DFT results

Crystal & Symmetry & System & Theory & Remark & Result \\
\hline
Mn$_{3}$Ir$_{3}$CrV & P-6m2 & +2% uniaxial strain along [11-20], other dimensions held & SevenNet-l3i5 (machine-learned potential) & - & lowest Γ-point phonon frequency excluding acoustic modes (imaginary reported as negative) -70.40 cm^-1 \\
ordered PbSnS$_{1.5}$Se$_{0.5}$ & R-3m & - & r2SCAN meta-GGA & - & ΔE$_{f}$ -0.55 eV per atom \\
InAgAu$_{2}$Sb & P3m1 & - & r2SCAN meta-GGA & - & lattice constant a 4.312 Å; c-axis lattice parameter 6.999 Å; density 10.88 g/cm3; avg. NN distance r$_{NN}$ 2.814 Å \\
Zn$_{2}$AgBO$_{4}$ & I-42m & - & DFT (PBEsol) & - & conduction-band effective mass 0.27 m₀ \\
Pb$_{2}$Cs$_{2}$O$_{3}$ & I2$_{1}$3 & - & HSE06 hybrid DFT & - & calculated bandgap energy 2.52 eV \\
AsInO$_{3}$ & Pna2$_{1}$ & - & PBEsol0 & - & calculated minimum vertical band gap 4.457 eV \\
BaCa3Se4 & Pm-3m & - & evGW0@r2SCAN & - & calculated bandgap energy 3.61 eV \\
PtSi$_{2}$ & Fm-3m & - & PET-OMat-S (machine-learned potential) & - & cell volume per atom 16.6 A^3/atom \\
α-Bi2SeO5 & Aem2 & +0.8% uniaxial strain along [001] & MACE-MPA-0+D3(BJ) (machine-learned potential) & without LO-TO splitting & highest-frequency Γ mode without LO–TO splitting 773 cm^-1 \\
ordered ZrTiGe$_{0.5}$Si$_{0.5}$ & P4mm & - & SOGGA & - & cell volume per atom 17.3 A^3/atom \\
wurtzite Si$_{0.5}$Ge$_{0.5}$ & - & +1.2% shear strain between [11-20] and [0001] & RS-DDH & - & calculated minimum vertical band gap 0.905 eV \\
CuAu-ordered AlCuSe$_{2}$ & - & - & rVV10 & - & ΔE$_{f}$ -0.50 eV per atom \\